Simulation summary

Task: estimate the ωB97X-D3(BJ) result for gaseous Sb(NEtMe)2(OH)⁺ (doublet, cation of: bis(ethylmethylamido)(hydroxo)antimony).
Answer: highest Hirshfeld spin population on one ethylmethylamido ligand 0.93 and Hirshfeld spin population on the hydroxo ligand 0.00